First-principles data

At the BEEF-vdW on rev-vdW-DF2 geometries level, an ordered monolayer of the alcohol C10H5F17O (R-OH → RO* + H*, R = 1H,1H,2H,2H-perfluorodecyl, H* on a surface anion) on clean hexagonal La2O3(0001) (remark: not checked against measurements; a small difference, which magnifies errors; at one density or more, includes a rearrangement of the surface) shows an energy change per molecule added on taking the packing density from 2.49 to 2.99 per nm² (negative if energy is released) of -3.1 eV and an energy change per molecule added on taking the packing density from 2.99 to 3.74 per nm² (negative if energy is released) of -2.1 eV.